DFT results

- H₂Mg₂O₃ (P-3m1): RPA@r2SCAN formation energy -2.21 eV per atom
- RhMnSrP₂ (I-4m2): DFT-LDA (remark: doubtful: it includes the strain energy of another functional's geometry) formation energy -0.97 eV per atom
- CuC₂NH₂I (P-1): PET-MAD-S 1.6+D3(BJ) (machine-learned potential) formation energy -0.12 eV per atom
- LaAg₂Ca (Fm-3m): GGA-PBEsol formation energy -0.29 eV per atom
- InTi₂N (R3m): AM05 formation energy -1.26 eV per atom
- ZrKCs₂OCl₅ (I4mm): r²SCAN formation energy -2.41 eV per atom
- GaB₂N₂P (P3m1): DFT-LDA formation energy -0.36 eV per atom
- Ir4Se3SF4 (R3m): PET-MAD-S 1.6+D3(BJ) (machine-learned potential) formation energy -0.82 eV per atom